formula, symmetry, theory, nearest-neighbour Pt–Cu distance [Å], nearest-neighbour spacing d(Au–Au) [Å], nearest-neighbour spacing d(Pt–Pt) [Å]
Pt3CuAu2, P-3m1, r2SCAN meta-GGA, 2.61, 2.79, 2.79